PBEsol predicts that cubic ZrC<sub>12</sub> (No. 225) has a DOS within ~0.4 eV of E<sub>F</sub> of 0.455 states/eV per atom.
PBEsol predicts that trigonal La<sub>2</sub>Al<sub>2</sub>Pb<sub>3</sub>Ge (No. 156) (-1.6% uniaxial strain along [11-20]) has a V/N of 27 Å3/atom.
r2SCAN gives cubic Ag<sub>3</sub>SeH (No. 221) (on the lattice of Na3SeH) an avg. NN distance r<sub>NN</sub> of 2.436 Å and an average distance from the Ag site to its 2 nearest neighbors of 2.249 Å.
SevenNet-l3i5 (machine-learned potential) gives tetragonal NiFe (No. 131) (started as Pmmm) a ΔE (vs. P42/mmc phase) of 0.00 meV atom⁻¹.